Calculated properties

Compound & Space group & System & Theory & Remark & Result \\
\hline
[Zn(HSO4)(H2O)5]+ in aqueous media & - & octahedral, singlet, ligand bound by 1 sulfuryl O, protonated at sulfuryl O; ligand, in any protonation state: sulfate & B3LYP-D4/C-PCM with 12 explicit outer waters & - & mean bond length from Zn to the ligand's sulfuryl O 2.204 Å; average Zn–OH₂ bond length 2.122 Å; H-bond count with outer waters (solute as donor) 9; nHB accepted from outer-shell waters 5 \\
Si & Fd-3m & interstitial chlorine atom at a 30° Shockley partial dislocation, Burgers vector 1/6⟨112⟩, line along ⟨110⟩, glide plane (111), core structure: glide set, with its core atoms paired along the line, one defect per 15.4 Å of line & r²SCAN & not checked against measurements & charge transition level ε(+1/0) in the bulk, relative to the VBM 0.74 eV \\
CO on P's site in free-standing monolayer phosphorene & - & - & r2SCAN+rVV10 & depends on the cell's size; such values missed their lab check & (+/0) thermodynamic transition level above the valence band edge -0.29 eV; (+/0) thermodynamic transition level below the conduction band edge 1.32 eV; vacuum-aligned ε(+1/0) -5.48 eV \\
single Na atom on freestanding 1H-WSe2 monolayer with an Se divacancy formed by removing the top and bottom Se atoms of one column & - & - & RPBE on r2SCAN+rVV10 geometries & the same calculation in r2SCAN+rVV10 missed its lab check & E_sheet + E_free atom − E_sheet+atom at the most stable site 1.41 eV; transition-state energy for penetration relative to the free atom 3.88 eV; energy at the most stable site relative to an adatom on the pristine sheet -1.24 eV; ΔETS for passing through the sheet (ref. adatom on pristine sheet) 4.05 eV \\
AlH3Cl* → AlH2Cl* + H* on Al/Co-terminated CoAl(110) & - & - & harmonic transition-state theory on r2SCAN+rVV10//rev-vdW-DF2 & the same calculation in rev-vdW-DF2 missed its lab check on barriers; the barrier may be too low, as DFT didn't follow the whole path; the slab's lower magnetic state isn't used & log10 of the rate constant of the forward reaction in s⁻¹ at 200 °C 13.0; log10 of the rate constant of the forward reaction in s⁻¹ at 300 °C 13.0; log10 of the rate constant of the forward reaction in s⁻¹ at 400 °C 13.1; log10 of the site-normalized backward rate constant in s⁻¹ at unit coverages, 300 °C 3.2 \\
N/GaN(10-10) (single adatom, bare surface) & - & - & PBEsol & the same calculation in r2SCAN+rVV10 missed its lab check on barriers; the adatom is metastable, as it's lower once it enters or rearranges the surface & lowest hopping diffusion barrier 2.271 eV \\
Nb2C & P-3m1 & r2SCAN-relaxed structure & r2SCAN with spin–orbit coupling & the lattice has imaginary phonons at 295 K in one or more functionals & product of bulk resistivity and electron mean free path for current along a, with constant mean free path 28.5 ×10⁻¹⁶ Ω m²; ρ₀λ product along c (constant mean free path approximation) 23.9 ×10⁻¹⁶ Ω m²; constant-mean-free-path ρλ (harmonic mean over the three principal axes) 26.7 ×10⁻¹⁶ Ω m² \\
amorphous 2:1:1 indium-gallium-zinc oxide & - & O atom (bonded to 1 In and 2 Ga at 1.87 to 2.12 Å), quenched sample no. 2, free of defects & LAK on r2SCAN geometries & such values missed their lab check; a learned potential made the glass & ¹⁷O QCC (C_Q) 4.81 MHz \\